Computed values

When the reaction Si-O + HF → Si-F + H-O of one molecule with one Si-O bond in La2Si2O7 in non-crystalline form (at one 1.64 Å bond picked for a low product, with the attacked Si bonded to 4 O, and the leaving O to 1 Si and 2 La at angles of 96° and 108° to the bond, with the molecule beside it, before it reacts) is calculated with r²SCAN+rVV10 (remark: a learned potential made the glass; other bonds change too), the net Bader charge of the silicon atom under attack is 3.21 e, the Bader charge of the leaving oxygen is -1.52 e, the QTAIM charge of the molecule's F atom is -0.81 e and the Bader charge on the transferred H atom is 0.72 e.
We ran r²SCAN+rVV10 on the reaction Si-H + HCl → Si-Cl + H2 of one molecule with one Si-H bond in H12Si108 model of a-Si:H with 10% H (at one 1.49 Å bond picked as typical, with the attacked Si bonded to 2 H and 2 Si, and the leaving H to 1 Si, at the transition state) (remark: a learned potential made the glass) and found that its net Bader charge of the silicon atom under attack is 0.64 e, its Bader charge of the leaving hydrogen is -0.26 e, its QTAIM charge of the molecule's Cl atom is -0.67 e and its Bader charge on the transferred H atom is 0.18 e.
When the reaction Si-O + HCl → Si-Cl + H-O of one molecule with one Si-O bond in amorphous SiOₓ with x = 1.75 (modelled as Si40O70) (at one 1.64 Å bond picked for a low product, with the attacked Si bonded to 3 O and 1 Si, and the leaving O to 2 Si at an angle of 139° to the bond, in the product) is calculated with r²SCAN+rVV10 (remark: the glass is a bond-switching model), the net Bader charge of the silicon atom under attack is 2.15 e, the Bader charge of the leaving oxygen is -1.47 e, the QTAIM charge of the molecule's Cl atom is -0.76 e and the Bader charge on the transferred H atom is 0.66 e.
We ran r²SCAN+rVV10 on the reaction Si-O + HCl → Si-Cl + H-O of one molecule with one Si-O bond in low-density a-SiO2 (in the product state after cleavage of one typical Si–O bond (length 1.62 Å, Si–O–Si angle 129°, Si center bound to 4 O, departing O to 2 Si)) (remark: the glass is a bond-switching model) and found that its net Bader charge of the silicon atom under attack is 3.19 e, its Bader charge of the leaving oxygen is -1.46 e, its QTAIM charge of the molecule's Cl atom is -0.75 e and its Bader charge on the transferred H atom is 0.66 e.
We ran r²SCAN+rVV10 on the reaction Si-O + CH3OH → Si-OCH3 + H-O of one molecule with one Si-O bond in a-SiOC (9 at.% C, H-free, Si42C10O64 supercell) (pre-reactive complex, one typical scissile bond (1.66 Å), attack at Si bearing 3 O and 1 C, leaving-group O attached to 2 Si, angle at O of 129°) (remark: the glass is a bond-switching model) and found that its net Bader charge of the silicon atom under attack is 3.14 e, its Bader charge of the leaving oxygen is -1.63 e, its QTAIM charge of the molecule's O atom is -1.19 e and its Bader charge on the transferred H atom is 0.62 e.
We ran r²SCAN+rVV10 on the reaction Si-O + NH3 → Si-NH2 + H-O of one molecule with one Si-O bond in Hf2Si2O5N2 in non-crystalline form (at one 1.59 Å bond picked for a low transition state, with the attacked Si bonded to 3 O and 1 N, and the leaving O to 1 Si and 1 Hf at an angle of 132° to the bond, before the molecule comes) (remark: a learned potential made the glass) and found that its net Bader charge of the silicon atom under attack is 3.21 e and its Bader charge of the leaving oxygen is -1.50 e.
We ran r²SCAN+rVV10 on the reaction Si-N + H2 → Si-H + H-N of one molecule with one Si-N bond in amorphous Si4O5N2 (at one 1.8 Å bond picked for a low transition state, with the attacked Si bonded to 3 N and 1 O, and the leaving N to 3 Si at angles of 88° and 129° to the bond, at the transition state) (remark: a learned potential made the glass) and found that its net Bader charge of the silicon atom under attack is 3.09 e, its Bader charge of the leaving nitrogen is -2.17 e, its q_Bader(attacking H of the molecule) is -0.39 e and its Bader charge on the transferred H atom is 0.24 e.
When the reaction Si-Si + NH3 → Si-NH2 + H-Si of one molecule with one Si-Si bond in amorphous Si52N56H16 (a model of Si-rich SiN:H at 13 at.% H concentration) (at one 2.37 Å bond picked as typical, with the attacked Si bonded to 2 N and 2 Si, and the leaving Si to 1 H, 2 N and 1 Si at angles of 100°, 114° and 119° to the bond, in the product) is calculated with r²SCAN+rVV10 (remark: the glass is a bond-switching model; other bonds change too), the net Bader charge of the silicon atom under attack is 2.01 e, the Bader charge of the leaving silicon is 2.85 e, the QTAIM charge of the molecule's N atom is -1.76 e and the Bader charge on the transferred H atom is -0.68 e.
We ran r²SCAN+rVV10 on the reaction Si-CH3 + HBr → Si-Br + CH4 of one molecule with one Si-CH3 bond in Si22C22O33H66 model of organosilicate glass (SiCOH) with a methyl-to-silicon ratio of 1 (one 1.85 Å Si–C bond chosen for a low transition state, attacked Si bonded to 2 O and 2 C, leaving C bonded to 3 H and 1 Si at 111°, 111° and 113° to the bond, before the molecule arrives) (remark: the glass is a bond-switching model) and found that its net Bader charge of the silicon atom under attack is 3.04 e and its Bader charge of the leaving carbon is -0.73 e.
We ran r²SCAN+rVV10 on the reaction Si-O + CH3OH → Si-OCH3 + H-O of one molecule with one Si-O bond in Si2N2O in non-crystalline form (saddle-point configuration for one bond chosen for a low-lying TS, originally 1.63 Å long, with target Si attached to 3 O and 1 N and departing O to 2 Si at 122° relative to the bond) (remark: a learned potential made the glass; the attacked bond doesn't fully break) and found that its net Bader charge of the silicon atom under attack is 3.22 e, its Bader charge of the leaving oxygen is -1.55 e, its QTAIM charge of the molecule's O atom is -1.37 e and its Bader charge on the transferred H atom is 0.66 e.
When the reaction Si-N + HBr → Si-Br + H-N of one molecule with one Si-N bond in amorphous SiBCN (hydrogen content 8 at.%, cell composition Si28B24N54C8H10) (at one 1.76 Å bond picked for a low transition state, with the attacked Si bonded to 4 N, and the leaving N to 1 H and 2 Si at angles of 123° and 123° to the bond, before the molecule comes) is calculated with r²SCAN+rVV10 (remark: the glass is a bond-switching model), the net Bader charge of the silicon atom under attack is 3.05 e and the Bader charge of the leaving nitrogen is -1.98 e.
We ran r²SCAN+rVV10 on the reaction Si-O + HF → Si-F + H-O of one molecule with one Si-O bond in Na2Si2O5 in non-crystalline form (at one 1.57 Å bond picked for a low transition state, with the attacked Si bonded to 4 O, and the leaving O to 1 Si and 3 Na at angles of 94°, 99° and 127° to the bond, before the molecule comes) (remark: a learned potential made the glass) and found that its net Bader charge of the silicon atom under attack is 3.22 e and its Bader charge of the leaving oxygen is -1.61 e.